First-principles data

Within r²SCAN, CoPdSn2 [P-3m1] (on the lattice of CoCuSn2) is found to have a resistivity from phonons at 300 K (in the basal plane) of 6.564 μΩ cm, a resistivity from phonons at 300 K (along c) of 21.36 μΩ cm, an electron-phonon coupling constant λ of 0.288 and an electrons' mean free path at 300 K of 11.04 nm.
Within PBEsol, hexagonal ZrTiB4 [P6/mmm, hexagonal] is found to have a resistivity from phonons at 300 K (in the basal plane) of 4.970 μΩ cm, an electron-phonon coupling constant λ of 0.107 and an electrons' mean free path at 300 K of 44.49 nm.